DFT results

When interstitial O in monoclinic HfO2 [P21/c] (charge +1, spin 1/2, about C1 symmetry, nucleus: Hf with 8 O at 2.08 to 2.28 Å, 2.17 Å from the atom with the most spin) is calculated with HSE06 (remark: the isotropic part lacks core polarization), the isotropic ¹⁷⁷Hf hyperfine coupling a is -16.7 MHz and the axial ¹⁷⁷Hf hyperfine coupling b (A∥ = a + 2b) is -0.45 MHz.